Computed values

Formula & System & Theory & Remark & Result \\
\hline
chlorinated α-Al2O3(0001), with 5.1 terminal Cl and 5.1 bridging OH per nm² & - & HSE06 ΔSCF on r2SCAN+rVV10 geometries & its lab check passed, but had no case like this & O 1s core-level binding energy of an interior atom about 6 Å below the surface (relative to vacuum, calibrated against one experimental peak) 538.08 eV \\
(101) surface of α-cristobalite SiO$_{2}$ with a single-silanol density of 4.9 nm⁻² & surface O atom (bonded to H and Si, and to Al of the adsorbate; 0.1 Å below the adsorbate-free surface's top heavy atom) beside the adsorbed product of the step O-AlMe(OiPr)* + O3 → O-AlMe(OCMe2-OOOH)* (earlier: AlMe2(OiPr) monomer binds at O-H and loses Me as CH4), surface concentration Γ = 0.61 nm⁻² & HSE06 ΔSCF on r2SCAN+rVV10 geometries & its lab check passed, but had no case like this; the product may have lower forms & O 1s core ionization energy (relative to the vacuum level of the surface with no adsorbate, calibrated using one experimental peak) 539.90 eV; O 1s relative binding energy (substrate line set to zero) 1.95 eV \\
hydroxylated monoclinic HfO$_{2}$ ($\bar{1}$11) facet with 2.3 terminal OH and 2.3 μ-OH groups per nm² & surface O atom (bonded to 3 Hf, and to Si of the adsorbate; 0.9 Å below the adsorbate-free surface's top heavy atom) beside reacted Si2Cl6 (split into Cl5Si2 (on Hf and O) and Cl (on Hf)), surface concentration Γ = 0.76 nm⁻² & HSE06 ΔSCF on r2SCAN+rVV10 geometries & its lab check passed, but had no case like this; other products may be lower & O 1s core ionization energy (relative to the vacuum level of the surface with no adsorbate, calibrated using one experimental peak) 535.98 eV; O 1s relative binding energy (substrate line set to zero) 0.78 eV \\